{"compound": "InTl5I6", "system": "nanosheet", "method": "DFT-HSE06", "remark": "doubtful: it includes the strain energy of another functional's geometry", "mixing energy relative to isostructural InI and TlI sheets [meV per atom]": 0.599}